Computed values

## Co2Ga2GeSb [R3m, No. 160]
DFT (PBEsol) results
atomic volume: 15.7 A^3/atom